## alpha-gallia, phosphorus-on-oxygen substitution, q = +5, P relaxed off-site to a vacancy–interstitial-like geometry, no electron–phonon scattering, defect density 1e20 cm⁻³, isotropic average
PBEsol (partly with r²SCAN force constants) + T-matrix and Boltzmann transport results
remark: the same calculation in r2SCAN missed its lab check on dopants that give free carriers; the defect's scattering is probably a little low
reduction of the lattice thermal conductivity at 300 K: 39 %
added thermal resistivity at 300 K: 41 m K/kW